Calculated properties

## antipolar orthorhombic (Pbca) Hf0.5Zr0.5O2 with Si on 3.12% of the cation sites and Ce on 3.12% of the cation sites, stress-free, one quasi-random Hf15Zr15SiCeO64 cell
r2SCAN+rVV10 results
remark: not checked against measurements
calculated bandgap (counting any defect levels): 2.35 eV

## Li/Ti co-doped zinc-blende GaN (4.17% Li and 8.33% Ti, as fractions of cation sites), stress-free, one quasi-random Ga42Ti4Li2N48 cell
HSE06 on r2SCAN+rVV10 geometries results
remark: this method missed its lab check
calculated bandgap (counting any defect levels): 2.46 eV

## AlN in the NaCl (B1) structure containing 12.5% beryllium and 12.5% zirconium on the metal sites, stress-free, one quasi-random Al36Be6Zr6N48 cell
HSE06 on r2SCAN+rVV10 geometries results
remark: this method missed its lab check
calculated bandgap (counting any defect levels): 3.04 eV

## perovskite SrTiO3 with 4 Ca for Sr and 4 Zr for Ti in 8 formula units, one quasi-random cell, stress-free, space group P1
HSE06 on r2SCAN+rVV10 geometries results
remark: not checked against measurements
calculated bandgap: 4.33 eV

## HfO$_2$ in the polar orthorhombic (Pca2₁) phase with anion-site N (3.12%) and compensating vacancies on 1.56% of the O sites, (001) film at -2% biaxial strain, Hf32O61N2 cell
PBEsol results
remark: not checked against measurements
calculated bandgap (counting any defect levels): 3.43 eV

## ZrO$_2$ in the polar orthorhombic (Pca2₁) phase with anion-site N (3.12%) and compensating vacancies on 1.56% of the O sites, (001) film at 0% biaxial strain, Zr32O61N2 cell, uniform polarization reversal with the polar and spacer layers swapping roles
HSE06 on r2SCAN+rVV10 geometries results
calculated bandgap (at the transition state): 4.39 eV

## a bilayer of ZrSSe (Se-Zr-S from the bottom) on ZrSe2 in AbC BaC stacking, sites lettered from the bottom, anions in capitals, strained to a common lattice
LDA results
remark: not checked against measurements; rough, as the gap is nearly or fully closed
calculated bandgap: 0.14 eV

## wurtzite ZnO doped with Y (4.17% of cation sites), charge-compensated by cation vacancies (2.08% of cation sites), stress-free, one quasi-random Zn45Y2O48 cell
r2SCAN+rVV10 results
remark: the same calculation in HSE06 missed its lab check
calculated bandgap (counting any defect levels): 1.33 eV

## wurtzite ZnO doped with Ge (2.08% of cation sites), charge-compensated by cation vacancies (2.08% of cation sites), stress-free, one quasi-random Zn46GeO48 cell
HSE06 results
remark: this method missed its lab check
calculated bandgap (counting any defect levels): 2.36 eV

## an α-In2Se3-type monolayer of Al2Te3, relaxed from a polar start, fourfold metal below and sixfold above
HSE06 on r2SCAN+rVV10 geometries results
remark: not checked against measurements
calculated bandgap: 1.47 eV

## Hf$_{0.5}$Zr$_{0.5}$O$_2$ (polar orthorhombic, No. 29) doped with Ge and Ti on 6.25% and 6.25% of the cation sites respectively, stress-free, one quasi-random Hf14Zr14Ge2Ti2O64 cell, uniform polarization reversal with oxygen crossing the cation planes, through Pbcm
HSE06 on r2SCAN+rVV10 geometries results
calculated bandgap (at the transition state): 4.80 eV

## monoclinic (P21/c) HfO2 with Ca on 3.12% of the cation sites and Ta on 6.25% of the cation sites, stress-free, one quasi-random Hf29Ta2CaO64 cell
LDA results
remark: not checked against measurements
calculated bandgap (counting any defect levels): 3.62 eV

## silicon and cerium co-doped Hf$_{0.5}$Zr$_{0.5}$O$_2$, monoclinic P21/c polymorph, 6.25% and 6.25% of cation sites respectively, stress-free, one quasi-random Hf14Zr14Si2Ce2O64 cell
HSE06 results
remark: not checked against measurements
calculated bandgap (counting any defect levels): 4.12 eV

## the 180° domain wall on (010) in polar orthorhombic (Pca21) HfO2, with the tetragonal pattern kept and the polar layers in register, strained across the polar axis by 0% along a and +1.5% along b
r2SCAN+rVV10 results
remark: not checked against measurements
calculated bandgap (of a single domain, on the supercell's k-mesh): 4.96 eV
calculated bandgap (with the walls, on the supercell's k-mesh): 4.81 eV
ΔE$_{VBM}$ relative to a single domain: 0.17 eV
E$_c$ − E$_c$(single domain): 0.01 eV

## Hf$_{0.5}$Zr$_{0.5}$O$_2$:Ba (6.25 cat%) in the monoclinic P21/c phase with compensating V_O on 3.12% of sites, clamped to the polar phase's (111) plane at 0% biaxial strain, in its own lowest orientation, one quasi-random Hf15Zr15Ba2O62 cell
PBEsol results
remark: not checked against measurements
calculated bandgap (counting any defect levels): 3.65 eV

## (101)-oriented TiO$_2$/SnO$_2$ superlattice in the rutile structure, 3 and 1 cation planes in turn, stress-free, space group Pc
DD-PBE0 on r2SCAN+rVV10 geometries results
remark: not checked against measurements; the rutile cell can't hold a distortion that may lower it
calculated bandgap: 3.41 eV